Simulation summary

| Formula | Space group | System | Functional | Remark | Result |
|---|---|---|---|---|---|
| CsPS₃ | Immm | point defect As_S (5-fold site), 1 out of 18 | r2SCAN | - | total spin moment per cell 1 μB; largest local spin magnetic moment μ_spin 0.333 μB |
| Hf₃SnN₂ | P6₃/mmc | neutral point defect v_Hf (6-fold site), periodic cell with 36 atoms | r2SCAN | - | mean radial displacement of the defect's first coordination shell (positive outward) 0.119 angstrom; maximum host-atom displacement 0.131 angstrom |
| CsRbIn₂O₂ (010) surface | Cm | 3.6 Å slab | r2SCAN | doubtful: the cells may differ in a second way, such as a distortion that only some of them made, so their differences needn't come from the stated change | calculated VBM–CBM gap 2.05 eV |
| HfSTe | P2/m | two-dimensional structure, 4L | PBEsol | - | vacuum work function 5.06 eV |
| NbWC2 | Imm2 | - | HSE12 | - | calculated VBM–CBM gap 0.00 eV |
| La₂Hf₃O₉ | I23 | neutral point defect v_O (site 2 of 2), vs. pure elements, 28 atoms/cell | HSE06 | - | energy of formation 5.85 eV |
| Sr₂Ni₃ (10-10) surface | P-3m1 | 14.0 Å slab | HSE06 | - | calculated VBM–CBM gap 0.00 eV |
| Cs₂PdBi₂ | C2/c | point defect Rb_Cs (18-fold site), 1 out of 12 | rev-vdW-DF2 | doubtful: it includes the strain energy of another functional's geometry | substitution energy E_sub 0.21 eV |
| LaRhNiSnAs | P4/nmm | (100) surface, 4.3 Å film | vdW-DF-cx | - | vacuum work function 3.71 eV |
| Ra₂MgF₆ (100) surface | I4/mmm | 6.1 Å slab | SOGGA | - | electron affinity χ 1.95 eV |
| TaCo₃ (100) surface | I4/mmm | 3.6 Å slab | HISS | doubtful: it includes the strain energy of another functional's geometry | surface energy 1.78 J m-2 |
| Au5Cu2InSn8 | P-1 | Zn substituting for Cu, 1 in 4 | r2SCAN | - | mean density of states in a window of roughly ±0.4 eV centred on EF 0.365 states/eV per atom |
| MnBiSe2I | C2/m | Pb substituting for Bi, 1 in 6 | r2SCAN | not the ground state | calculated maximum gap around the Fermi energy 1.234 eV; calculated energy separation between the highest filled and lowest empty states 0.000 eV |
| tetragonal calcium tungstate | - | point defect Y_Ca, with 12.5% yttrium | HSE06 | - | calculated maximum gap around the Fermi energy 4.675 eV; calculated energy separation between the highest filled and lowest empty states 0.000 eV; total spin moment per cell 1 μB; largest local spin magnetic moment μ_spin 0.353 μB |
| PbSn2HgTe4 | P2/m | neutral Te-on-Sn antisite (site 1 of 2), 32-atom cell, from the pure elements | HSE06 | doubtful: it includes the strain energy of another functional's geometry | energy of formation 0.90 eV |
| ordered In₀.₇₅Al₀.₂₅N | R-3m | - | HSE06 | - | calculated VBM–CBM gap 1.89 eV |